First-principles data

HfCp2Cl2 adsorbed on Mo(110), with half a layer of O in threefold hollows (2×1) (molecularly adsorbed at 0.89 per nm²) was studied in r2SCAN+rVV10, where its Bader charge on the adsorbate (net, positive for electron loss) equals 0.13 e and its change in surface work function due to the adsorbate equals -1.65 eV.
Co/Si-terminated CoSi(100) with one Si atom in the outermost plane replaced by Zn was studied in rev-vdW-DF2, where its Δz of Zn from the topmost clean-surface atoms (positive outward) equals 0.22 Å, its Zn offset from the lattice site equals 0.22 Å, its nearest-neighbor Zn–Co distance equals 2.46 Å, its nearest-neighbor Zn–Si distance equals 2.66 Å, its partial charge on Zn from Bader analysis equals 0.19 e and its largest host-lattice atomic displacement u_max equals 0.12 Å.
Within PBE0-D3(BJ), the gas-phase reaction NiCl2(py) → NiCl2 + pyridine (py: pyridine) (remark: this method missed its lab check) is found to have a bond dissociation enthalpy (BDE) at 298 K of 135.3 kJ/mol and an entropy of reaction at 298 K and 1 bar of 144 J/(mol K).
An O atom (bonded to 2 In and 2 Zn; 2.97 Å from the defect) at an O vacancy holding one H (charge +1; as H on metal; the missing O was bonded to 2 In and 1 Ga; nearest metals In at 2.0 Å, Ga at 2.0 Å, In at 2.1 Å, Ga at 3.0 Å and In at 3.5 Å) in amorphous InGaZnO4 of low density (5.24 g/cm³) was studied in r²SCAN (remark: not checked against measurements; a learned potential made the glass; without the cell's charged background, about 0.2 eV higher per unit of positive charge; with the core hole its sign may differ), where its initial-state O 1s core-level binding energy shift relative to the O average in the defect-free film equals 0.65 eV and its initial-state contribution to the O 1s binding energy shift, referenced to the same atom with no defect present equals 0.20 eV.
Within ωB97M-V//ωB97X-D3(BJ), the gas-phase dissociative electron attachment e⁻ + GaFBr2 → GaBr2 + F⁻ (remark: not checked against measurements) is found to have a thermodynamic threshold energy at 0 K of 1.74 eV.
Within DFT-LDA, wurtzite GaN with Nd on 25% of the cation sites (stress-free, one quasi-random Ga36Nd12N48 cell) (remark: not checked against measurements) is found to have an electromechanical coupling factor kt² of 4.7 %.
Within HISS, V_N + H near the Si3N4/Si(001) interface (0.1 Å on the silicon side of interface no. 1) (remark: one site in one model; includes a wider rearrangement of the stack; not checked against measurements) is found to have an energy released on binding a free H atom, with the defect in charge state +1 both before and after of 3.07 eV, an energy released on binding a free H atom, with the defect in charge state 0 both before and after of 3.50 eV, a BE relative to gas-phase atomic H (EF = (EC + EV)/2 of Si, positive = favorable binding) of 3.50 eV and a binding energy relative to an isolated H atom with the Fermi level at the Si conduction band minimum (positive = bound) of 3.26 eV.
gaseous NiBr was studied in ωB97M-V//PBE0-D3(BJ), where its ground-state multiplicity equals 2.
The reaction Si2H6(g) → Si2H5* + H* (dissociative adsorption; Si2H5 goes to the Si atom and H to the As atom) at the two atoms of one dimer (bare Si and bare As) on adsorbate-free Si(001)-(2×1) (in-plane supercell area 2.36 nm²) was studied in RPBE//r2SCAN+rVV10 (remark: r2SCAN+rVV10 missed its lab check on barriers; a lower path may exist; its electronic state is in doubt), where its reverse activation energy equals 1.52 eV.
Within r2SCAN + T-matrix and Boltzmann transport, W incorporated on the Ga sublattice in GaN (gallium nitride) (defects of charge +3 at 1×10²⁰ cm⁻³, no scattering by free electrons or holes, mean over crystal directions) (remark: this method missed its lab check on dopants that give free carriers; the defect's scattering is probably a little low) is found to have a lattice thermal conductivity κL at 300 K for a boundary mean free path of 20 nm of 13.7 W/(m·K), a lattice thermal conductivity κL at 300 K for a boundary mean free path of 100 nm of 25.7 W/(m·K) and a lattice thermal conductivity κL at 300 K for a boundary mean free path of 1000 nm of 45.9 W/(m·K).
Within B2GP-PLYP-D3(BJ)//ωB97X-D3(BJ), the dissociative (e,2e) reaction of gas-phase VH2 leading to neutral VH and the H⁺ ion (remark: not checked against measurements) is found to have a thermodynamic threshold energy at 0 K of 16.00 eV.
Ta-site Ru in amorphous Ta36Si14N50 (averaged over sites) was studied in PBEsol on r2SCAN geometries (remark: not checked against measurements; a learned potential made the glass; only 1 site gave a value), where its E_sub with μ_Ru and μ_Ta set to the bulk elements equals 0.97 eV.